MgAg<sub>2</sub>GeS<sub>4</sub> [I-4] by PBEsol => θ<sub>D</sub> from elastic constants 244.2 K
orthorhombic tridymite (SiO<sub>2</sub>) [C222<sub>1</sub>], -1% equibiaxial strain in (100) by PBEsol => min. optical phonon freq. at Γ (imag. as negative) 47.65 cm⁻¹
KAlO<sub>2</sub> [Pna2<sub>1</sub>] by HSE06 => heat of formation -2.64 eV/atom; vs measured: KAlO2 (Pbca): formation enthalpy = -1141 kJ/mol (298 K)
Al<sub>2</sub>BP<sub>3</sub> [P3m1] by r2SCAN => min. optical phonon freq. at Γ (imag. as negative) 100.6 cm⁻¹, mean phonon thermal conductivity κ<sub>ph</sub> at a temperature of 300 K 31.00 W/mK, lattice thermal conductivity perpendicular to the c axis at 300 K 29.74 W/mK, κ<sub>L</sub> along the c axis at 300 K 33.53 W/mK, directionally averaged lattice thermal conductivity at 300 K without isotope scattering 31.13 W/mK
NiVF<sub>6</sub> [R-3] by BEEF-vdW (remark: not the ground state) => heat of formation -2.50 eV/atom
Cu<sub>2</sub>SnSiS<sub>4</sub> [I-42m] by r2SCAN => hole effective mass m<sub>h</sub>* harmonically averaged over directions 0.507 mₑ
K<sub>2</sub>AgNbO<sub>4</sub> [I-4] by MACE-MPA-0 (machine-learned potential) (remark: without LO-TO splitting) => highest phonon wavenumber at q = 0 (without LO–TO splitting) 744 cm⁻¹
SrCuBiF [P4/nmm] by r2SCAN (remark: without LO-TO splitting) => highest phonon wavenumber at q = 0 (without LO–TO splitting) 299 cm⁻¹